Computed values

With optB88-vdW, we obtain for Sr2HfSnO6 (Fm-3m) (at 4 GPa) a CBM effective mass of 0.36 m_0. With PET-OMat-S (machine-learned potential), we obtain for YRu2Si2 (I4/mmm) (at 8 GPa) a lowest optical phonon frequency at Γ (imaginary shown as negative) of 150.1 cm-1. With DFT (PBEsol), we obtain for SnBaO2S (P4/mmm, No. 123) (at 6 GPa) an a-axis lattice constant of 4.174 Å, a cell length c of 4.849 Å, a mass per unit volume of 6.292 g/cm³, an average nearest-neighbor distance of 2.327 Å, a shortest Sn–neighbor distance in the first coordination shell of 2.087 Å and a distance from tin to the furthest atom in its first coordination sphere of 2.087 Å. Calculations on ZnPdPt3Co3 (P4mm, No. 99) with DFT (LDA) (remark: doubtful: it includes the strain energy of another functional's geometry) yield an E_f of -0.13 eV per atom.